crystal, system, functional, remark, continuum solvation part of the Gibbs energy barrier at 25 °C [kJ/mol], thermal enthalpy part of the Gibbs energy barrier at 25 °C [kJ/mol]
Ge-O bond cleavage in GeH₃-OH by HF in aqueous solution, "3 additional explicit water molecules, 1 M etchant, associative mechanism", ωB97M-V/SMD//B3LYP-D4, this method missed its lab check, -27.3, -0.7